Computed values

Task: estimate the r2SCAN result for a (103) slab of lanthanum rhodium copper germanide La2Rh3CuGe4 (space group P-4m2).
Answer: surface energy 1.11 J/m2

Task: estimate the r2SCAN result for the (20-21) surface of W2ReC3 (space group P-6m2).
Answer: surface energy 3.56 J/m2

Task: estimate the r2SCAN result for C2 N4 Si5(21-30) (space group P63cm).
Answer: surface energy 2.95 J/m2

Task: estimate the r2SCAN+rVV10 result for Po2 Te3(100) (space group C2/m).
Answer: surface energy 0.35 J/m2

Task: estimate the r2SCAN+rVV10 result for the (311) surface of NbRhGe (space group F-43m) (remark: may be polar).
Answer: surface energy 2.75 J/m2

Q: What does r2SCAN give for a (110) slab of Hf7Cu10 intermetallic (space group Cmce)?
A: The surface energy is 2.10 J/m2.

Q: What does r2SCAN give for a (111) slab of TaNb6Al intermetallic (space group Pmm2)?
A: The surface energy is 2.50 J/m2.

Q: What does r2SCAN give for a (111) slab of Fe3Rh intermetallic (space group I4/mmm)?
A: The surface energy is 2.44 J/m2.

Task: estimate the PBEsol result for the (001) surface of LaCuSnTe (space group P4/nmm).
Answer: surface energy 0.67 J/m2

Task: estimate the r2SCAN result for the (0001) surface of SnSb4As3 (space group P-3m1).
Answer: surface energy 0.07 J/m2

Q: What does r2SCAN give for rock salt yttrium monosulfide(100)?
A: The surface energy is 0.65 J/m2.

Q: What does r2SCAN give for Al1 O6 Sc1 Te1(11-20) (space group P321)?
A: The surface energy is 1.41 J/m2.

Q: What does r2SCAN+rVV10 give for a (310) slab of TiNb2 intermetallic (space group P21/m)?
A: The surface energy is 2.37 J/m2.

Task: estimate the r2SCAN result for Ge1 S1 Se1(20-1) (space group Cc).
Answer: surface energy 0.21 J/m2

Task: estimate the r2SCAN result for the (100) surface of Cu2ZnTiTe4 (space group P-42m) (remark: may be polar).
Answer: surface energy 0.50 J/m2

Q: What does r2SCAN give for Al1 C1 N1 Si1(10-13) (space group P3m1) (remark: may be polar)?
A: The surface energy is 3.05 J/m2.

Q: What does r2SCAN+rVV10 give for Ge2 Pb1 Sn1 Te4(11-3) (space group Cm)?
A: The surface energy is 0.36 J/m2.

Task: estimate the r2SCAN result for Li2 O9 Ta2 Te1(11-20) (space group R3c).
Answer: surface energy 1.16 J/m2

Q: What does r2SCAN give for a (31-2) slab of bismuth pyrotitanate (Bi2Ti2O7) (space group Cc)?
A: The surface energy is 0.79 J/m2.

Task: estimate the r2SCAN result for tetragonal spinel zinc orthotitanate(110).
Answer: surface energy 1.07 J/m2

Task: estimate the r2SCAN result for B1 Li1 Te2(102) (space group I-42d).
Answer: surface energy 0.32 J/m2

Q: What does r2SCAN give for a (110) slab of thulium magnesium sulfide Tm5Mg2S8 (space group I4/mmm)?
A: The surface energy is 0.61 J/m2.

Q: What does r2SCAN give for a (11-20) slab of lutetium copper scandium sulfide LuCu2ScS4 (space group P3m1)?
A: The surface energy is 0.75 J/m2.

Task: estimate the r2SCAN result for the (11-2) surface of LaNdRhIrO6 (space group P21) (remark: may be polar).
Answer: surface energy 1.67 J/m2